Gd5Bi3 (Pnma, orthorhombic)
functional: r2SCAN+rVV10
mean Bader basin volume V_Bader of Gd: 23.2 Å³
mean Bader basin volume V_Bader of Bi: 41.4 Å³

KMoCl6 (Cm, monoclinic)
functional: r2SCAN+U+rVV10
mean Bader basin volume V_Bader of K: 21.7 Å³
mean Bader basin volume V_Bader of Mo: 11.2 Å³
mean Bader basin volume V_Bader of Cl: 29.8 Å³

La2Mg6Sn3 (P-62m, hexagonal)
functional: r2SCAN
mean Bader basin volume V_Bader of La: 27.0 Å³
mean Bader basin volume V_Bader of Mg: 10.5 Å³
mean Bader basin volume V_Bader of Sn: 51.4 Å³

Lu3Y13O24 (C2)
functional: r2SCAN
mean Bader basin volume V_Bader of Lu: 12.5 Å³
mean Bader basin volume V_Bader of Y: 12.9 Å³
mean Bader basin volume V_Bader of O: 16.0 Å³

BaMo(AsO4)2 (P-3, trigonal)
functional: r2SCAN+U
mean Bader basin volume V_Bader of Ba: 25.0 Å³
mean Bader basin volume V_Bader of Mo: 10.5 Å³
mean Bader basin volume V_Bader of As: 7.8 Å³
mean Bader basin volume V_Bader of O: 15.4 Å³

Ta2Nb4C3S3 (C2/c)
functional: r2SCAN
mean Bader basin volume V_Bader of Ta: 12.0 Å³
mean Bader basin volume V_Bader of Nb: 12.3 Å³
mean Bader basin volume V_Bader of C: 11.6 Å³
mean Bader basin volume V_Bader of S: 19.1 Å³

Rb2HgPtBr6 (Fm-3m, cubic)
functional: r2SCAN+rVV10
mean Bader basin volume V_Bader of Rb: 30.9 Å³
mean Bader basin volume V_Bader of Hg: 24.3 Å³
mean Bader basin volume V_Bader of Pt: 17.2 Å³
mean Bader basin volume V_Bader of Br: 35.5 Å³

ScMg6Ag (P-6m2)
functional: r2SCAN
mean Bader basin volume V_Bader of Sc: 55.2 Å³
mean Bader basin volume V_Bader of Mg: 11.8 Å³
mean Bader basin volume V_Bader of Ag: 39.9 Å³

YNi6Zn6 (Immm, orthorhombic)
functional: r2SCAN
mean Bader basin volume V_Bader of Y: 14.3 Å³
mean Bader basin volume V_Bader of Ni: 12.9 Å³
mean Bader basin volume V_Bader of Zn: 13.1 Å³

K2LaYTe4 (P2/m, monoclinic)
functional: r2SCAN+rVV10
mean Bader basin volume V_Bader of K: 22.4 Å³
mean Bader basin volume V_Bader of La: 23.5 Å³
mean Bader basin volume V_Bader of Y: 16.9 Å³
mean Bader basin volume V_Bader of Te: 52.1 Å³

MgGa4Al3 (Pmma, orthorhombic)
functional: r2SCAN
mean Bader basin volume V_Bader of Mg: 6.1 Å³
mean Bader basin volume V_Bader of Ga: 21.1 Å³
mean Bader basin volume V_Bader of Al: 15.4 Å³

ScZrIrCu (F-43m, cubic)
functional: r2SCAN
mean Bader basin volume V_Bader of Sc: 10.3 Å³
mean Bader basin volume V_Bader of Zr: 13.8 Å³
mean Bader basin volume V_Bader of Ir: 27.6 Å³
mean Bader basin volume V_Bader of Cu: 17.1 Å³

Sr2TiTaO6 (P-1)
functional: r2SCAN+U
mean Bader basin volume V_Bader of Sr: 15.9 Å³
mean Bader basin volume V_Bader of Ti: 7.8 Å³
mean Bader basin volume V_Bader of Ta: 8.8 Å³
mean Bader basin volume V_Bader of O: 13.1 Å³

MnPd6Ga3 (P21/m)
functional: r2SCAN
mean Bader basin volume V_Bader of Mn: 11.9 Å³
mean Bader basin volume V_Bader of Pd: 16.6 Å³
mean Bader basin volume V_Bader of Ga: 11.8 Å³

Sr2MgPd4Bi3 (P-4m2, tetragonal)
functional: r2SCAN+rVV10
mean Bader basin volume V_Bader of Sr: 20.3 Å³
mean Bader basin volume V_Bader of Mg: 7.9 Å³
mean Bader basin volume V_Bader of Pd: 26.3 Å³
mean Bader basin volume V_Bader of Bi: 29.2 Å³

BiSbP (P-1, triclinic)
functional: r2SCAN+rVV10
mean Bader basin volume V_Bader of Bi: 31.5 Å³
mean Bader basin volume V_Bader of Sb: 30.1 Å³
mean Bader basin volume V_Bader of P: 24.5 Å³

DyAsS (Pnma)
functional: r2SCAN
mean Bader basin volume V_Bader of Dy: 15.3 Å³
mean Bader basin volume V_Bader of As: 22.2 Å³
mean Bader basin volume V_Bader of S: 24.5 Å³

VGaAl (Cmmm, orthorhombic)
functional: r2SCAN
mean Bader basin volume V_Bader of V: 12.5 Å³
mean Bader basin volume V_Bader of Ga: 20.6 Å³
mean Bader basin volume V_Bader of Al: 12.9 Å³

Ru2Rh3Pt (Cmcm)
functional: r2SCAN
mean Bader basin volume V_Bader of Ru: 13.3 Å³
mean Bader basin volume V_Bader of Rh: 13.7 Å³
mean Bader basin volume V_Bader of Pt: 15.8 Å³

Mg2PtIn (P4/mmm, tetragonal)
functional: r2SCAN
mean Bader basin volume V_Bader of Mg: 6.1 Å³
mean Bader basin volume V_Bader of Pt: 30.8 Å³
mean Bader basin volume V_Bader of In: 32.5 Å³

U4Ru7As6 (Im-3m)
functional: r2SCAN
mean Bader basin volume V_Bader of U: 18.3 Å³
mean Bader basin volume V_Bader of Ru: 16.3 Å³
mean Bader basin volume V_Bader of As: 17.3 Å³

Mg8Pt2Ag (C2/m, monoclinic)
functional: r2SCAN
mean Bader basin volume V_Bader of Mg: 8.7 Å³
mean Bader basin volume V_Bader of Pt: 51.8 Å³
mean Bader basin volume V_Bader of Ag: 50.2 Å³

K3Mg2CdCl9 (P-3m1, trigonal)
functional: r2SCAN+rVV10
mean Bader basin volume V_Bader of K: 22.9 Å³
mean Bader basin volume V_Bader of Mg: 5.3 Å³
mean Bader basin volume V_Bader of Cd: 14.8 Å³
mean Bader basin volume V_Bader of Cl: 31.5 Å³

Ni6RuPt (P4/mmm, tetragonal)
functional: r2SCAN
mean Bader basin volume V_Bader of Ni: 10.5 Å³
mean Bader basin volume V_Bader of Ru: 14.2 Å³
mean Bader basin volume V_Bader of Pt: 16.8 Å³